Computed values

wurtzite AlN alloyed with Be and Si at 16.7% and 16.7% of the cation sites, respectively, stress-free, one quasi-random Al32Be8Si8N48 cell
functional: DFT (r2SCAN)
static k value perpendicular to the c-axis at fixed strain: 8.77
low-frequency dielectric constant for E ∥ c, clamped cell: 9.98

cubic NiAl (nickel monoaluminide) (Pm-3m, cubic), vacancy on the Ni sublattice at the (112) antiphase domain boundary, with a shift of 1/2[11-1]
functional: PBEsol on r²SCAN geometries
remark: not checked against measurements
segregation energy at the site closest to the fault plane (negative = bound): 0.256 eV
segregation energy at the lowest-energy site near the fault (negative = bound): -0.155 eV

tetragonal (P42/nmc) HfO2 with Gd on 12.5% of the cation sites and compensating vacancies on 3.12% of the O sites, clamped to the polar phase's (001) plane at -2% biaxial strain, in its own lowest orientation, one quasi-random Hf28Gd4O62 cell
functional: DFT-PBEsol
remark: not checked against measurements; the tetragonal cell is distorted, and is tetragonal only on average
short lattice constant of the pseudocubic cell: 4.962 angstrom
middle pseudocubic lattice parameter: 5.145 angstrom
maximum pseudocubic lattice parameter: 5.172 angstrom

an isolated pair of neutral Al and Cr atoms, lowest electronic state found, the interaction energy over the bare nuclei's repulsion
functional: scalar-relativistic r²SCAN
remark: not checked against measurements
V(r)/[Z₁Z₂e²/(4πε₀r)] at a separation of 0.15 Å: 0.358
V(r)/[Z₁Z₂e²/(4πε₀r)] at a separation of 0.2 Å: 0.273
V(r)/[Z₁Z₂e²/(4πε₀r)] at a separation of 0.25 Å: 0.216
V(r)/[Z₁Z₂e²/(4πε₀r)] at a separation of 0.3 Å: 0.176
V(r)/[Z₁Z₂e²/(4πε₀r)] at a separation of 0.35 Å: 0.140
V(r)/[Z₁Z₂e²/(4πε₀r)] at a separation of 0.4 Å: 0.111